Simulation summary

r2SCAN with HSE06 band edges run on tetragonal BaCu2O2 (I4_1/amd, no. 141), Fe substitutional on Cu finished: charge-state transition level (+1/+2) referenced to the VBM = 0.41 eV, charge-state transition level (+1/+2) under the CBM = 2.17 eV, charge-state transition level (0/+1) referenced to the VBM = 1.50 eV, charge-state transition level (0/+1) under the CBM = 1.09 eV
DFT-r2SCAN run on tetragonal Sc5Ag4In (P4/mmm, no. 123), (100)-oriented surface, outermost layer 5 Sc, subsurface Ag4In and, on the other side, outermost layer Ag4In, subsurface 5 Sc finished: mean E_surf = 1.44 J m⁻², mean surface stress (fxx + fyy)/2 (tension positive) = 1.1 N/m
r2SCAN+U run on monoclinic Ca2Ni3O8 (C2/m, no. 12), (310)-oriented surface, outermost layer O, subsurface O and Ni finished: occupied surface-state energy relative to the VBM = 0.85 eV, isotropic surface stress f (tensile positive) = -0.1 N/m
DFT-r2SCAN run on Ba3CaIr2O9 (P-3m1), (10-10) surface, ending in 2 O over BaIr and, on the other side, ending in BaCaO over 2 O finished: mean E_surf = 1.46 J m⁻², mean surface stress (fxx + fyy)/2 (tension positive) = 0.6 N/m
r2SCAN+rVV10 with HSE06 band edges run on monoclinic HfI4 (C2/c, no. 15), Cu in an interstitial position, in the growth that favours it most finished: defect formation energy ΔHD,q (q = +2, EF = EV) = -0.70 eV, defect formation energy ΔHD,q (q = +1, EF = EV) = -0.90 eV, defect formation energy ΔHD,q (q = 0, EF = EV) = 1.27 eV, defect formation energy ΔHD,q (q = -1, EF = EV) = 3.85 eV
r2SCAN+rVV10 run on triclinic AuP10 (P-1, no. 2), (100)-oriented surface, outermost layer 2 P, subsurface 2 P and AuP finished: surface energy = 0.30 J m⁻²
r2SCAN with HSE06 band edges run on orthorhombic LiNb3O8 (Cmcm, no. 63), Cl substitutional on O, site 4c at 0 0.92 0.25 (remark: further charges may be stable) finished: unpaired-spin count for q = +1 = 0.00, unpaired-spin count for q = 0 = 1
DFT-r2SCAN run on C16 Zr2Ni (I4/mcm), (101) surface, ending in Zr over Ni finished: shift of the outer Zr atoms toward the vacuum, relative to the slab midplane = -0.09 Å
r2SCAN with HSE06 band edges run on monoclinic BaGa2Si2O8 (C2/c, no. 15), K substitutional on Ba (remark: further charges may be stable) finished: charge-state transition level (−1/0) referenced to the VBM = 1.59 eV, charge-state transition level (−1/0) under the CBM = 4.41 eV
DFT-r2SCAN run on tetragonal Zr2Sb (I4/mmm, no. 139), (110)-oriented surface, outermost layer Zr, subsurface ZrSb finished: electron work function = 3.51 eV
DFT-r2SCAN run on orthorhombic Y4CN (Imma, no. 74), (011)-oriented surface, outermost layer a half-occupied layer of C, subsurface 3 Y finished: electron work function = 3.95 eV
DFT-HSE06 run on rhombohedral ZnInAsTe (R3m, no. 160), As vacancy (remark: further charges may be stable) finished: charge-state transition level (+1/+3) referenced to the VBM = 0.14 eV, charge-state transition level (+1/+3) under the CBM = 0.87 eV, charge-state transition level (−1/+1) referenced to the VBM = 0.71 eV, charge-state transition level (−1/+1) under the CBM = 0.30 eV